{"compound": "Sc(N(CH3)2)3 adsorbed on Al/Sc-terminated Al3Sc(111) precovered with 6.9 CH3 per nm²", "system": "2.03 nm² cell", "method": "rev-vdW-DF2", "intra-adsorbate Sc–N bond length [angstrom]": 2.03, "intra-adsorbate C–N bond length [angstrom]": 1.45}